DFT results

Q: What does LAK on r2SCAN geometries give for a Zn atom (bonded to 4 O; 3.73 Å from the defect) at interstitial H (charge -1; as a hydroxyl; nearest metals In at 2.6 Å, In at 2.6 Å, In at 2.6 Å, In at 2.7 Å and In at 3.4 Å) in amorphous mixed oxide of indium, gallium and zinc in the atomic proportions 10:1:1 (remark: such values missed their lab check; a learned potential made the glass; it may ionize in a larger cell; metals trap two of the electrons, and in HSE06 such forms are almost never as stable as charge +1; the sign means little, as η is near 1)?
A: The ⁶⁷Zn quadrupole coupling constant (C_Q) is 20.7 MHz.

Q: What does DFT-r2SCAN give for a Zn atom (neighbours O at 1.93, 1.96, 2.02 and 2.12 Å; nearest metal Zn at 3.10 Å; 2.3 Å from the defect) at an O vacancy (charge +2; the missing O was bonded to 2 In and 2 Zn; nearest metals In at 2.0 Å, Zn at 2.3 Å, Zn at 2.3 Å, In at 3.0 Å and Zn at 3.4 Å) in amorphous mixed oxide of indium, gallium and zinc in the atomic proportions 3:1:1 (remark: such values missed their lab check; a learned potential made the glass; includes a lasting rearrangement of the glass)?
A: The ⁶⁷Zn quadrupole coupling constant (C_Q) is -21.9 MHz and the asymmetry parameter η of the electric field gradient tensor is 0.61.